We ran LAK on r2SCAN geometries on an O atom (bonded to 1 In and 2 Ga; 3.19 Å from the defect) at an O vacancy holding one H (charge -1; as H on metal; the missing O was bonded to 2 In and 2 Ga; nearest metals Ga at 1.6 Å, In at 2.1 Å, Ga at 2.2 Å, In at 2.8 Å and Zn at 3.4 Å) in a-InGaZnO (In:Ga:Zn = 3:2:1) (remark: such values missed their lab check; a learned potential made the glass; it may ionize in a larger cell; metals trap two of the electrons, and in HSE06 such forms are almost never as stable as charge +1) and found that its C_Q(¹⁷O) is 4.26 MHz.
We ran r2SCAN with semicore states on an O atom (bonded to 2 In, 1 Ga and 1 Zn at 1.84 to 2.33 Å) in a-InGaZnO (In:Ga:Zn = 5:1:6) (defect-free, melt-quenched sample 5) (remark: such values missed their lab check; a learned potential made the glass) and found that its C_Q(¹⁷O) is 3.79 MHz.
We ran HSE06 on r2SCAN geometries on an O atom (bonded to 1 In, 1 Ga and 1 Zn; 3.11 Å from the defect) at an O vacancy (charge 0; the missing O was bonded to 1 In, 1 Ga and 2 Zn; nearest metals In at 1.5 Å, Zn at 1.8 Å, Ga at 2.0 Å, Zn at 2.5 Å and Ga at 3.6 Å) in a-InGaZnO (In:Ga:Zn = 1:3:2) (remark: such values missed their lab check; a learned potential made the glass; the sign means little, as η is near 1) and found that its C_Q(¹⁷O) is -4.54 MHz.
We ran LAK on r2SCAN geometries on an O atom (bonded to 4 In; to 3 In without the defect; 3.82 Å from the defect) at interstitial H (charge +1; as a hydroxyl; nearest metals Ga at 2.3 Å, Ga at 2.5 Å, In at 2.7 Å, In at 2.8 Å and Ga at 3.3 Å) in amorphous indium-gallium oxide (1:1 In:Ga) (remark: such values missed their lab check; a learned potential made the glass; includes a lasting rearrangement of the glass; the sign means little, as η is near 1) and found that its C_Q(¹⁷O) is 2.35 MHz.
When an O atom (bonded to 3 In and 1 Zn; 2.53 Å from the defect) at interstitial H (charge -1; as a hydroxyl; nearest metals In at 2.2 Å, In at 2.5 Å, Zn at 2.5 Å, In at 2.9 Å and Zn at 3.2 Å) in amorphous indium-zinc oxide (2:1 In:Zn) is calculated with LAK on r2SCAN geometries (remark: such values missed their lab check; a learned potential made the glass; it may ionize in a larger cell; metals trap two of the electrons, and in HSE06 such forms are almost never as stable as charge +1), the C_Q(¹⁷O) is -2.59 MHz.
When an O atom (bonded to 3 In and 1 Ga; 2.57 Å from the defect) at an O vacancy holding one H (charge -1; as H on metal; the missing O was bonded to 2 In and 1 Ga; nearest metals In at 1.6 Å, Ga at 1.8 Å, In at 2.2 Å, In at 3.5 Å and In at 3.5 Å) in amorphous indium-gallium oxide (2:1 In:Ga) is calculated with r2SCAN meta-GGA (remark: such values missed their lab check; a learned potential made the glass; it may ionize in a larger cell; metals trap two of the electrons, and in HSE06 such forms are almost never as stable as charge +1), the C_Q(¹⁷O) is -2.84 MHz and the EFG asymmetry parameter η is 0.51.
We ran HSE06 on r2SCAN geometries on an O atom (bonded to 1 In and 3 Zn; 2.96 Å from the defect) at an O vacancy holding one H (charge +1; as H on metal; the missing O was bonded to 4 Zn; nearest metals Zn at 1.9 Å, Zn at 2.0 Å, Zn at 2.1 Å, Zn at 2.7 Å and Zn at 3.4 Å) in amorphous In-Zn oxide (In:Zn = 1:3) (remark: such values missed their lab check; a learned potential made the glass) and found that its C_Q(¹⁷O) is -1.94 MHz.
We ran LAK on r2SCAN geometries on an O atom (bonded to 2 In, 1 Ga and 1 Zn; to 1 In, 1 Ga and 1 Zn without the defect; 3.44 Å from the defect) at an O vacancy with one H 2.1 Å away (charge -1; as H on metal; the missing O was bonded to 3 In; the metals nearest to the vacant site are In at 1.8 Å, In at 2.1 Å, In at 2.5 Å, In at 3.7 Å and In at 3.7 Å) in a-InGaZnO (In:Ga:Zn = 3:1:2) (remark: such values missed their lab check; a learned potential made the glass; the structure isn't a minimum in HSE06; it may ionize in a larger cell; metals trap two of the electrons, and in HSE06 such forms are almost never as stable as charge +1) and found that its C_Q(¹⁷O) is -2.63 MHz.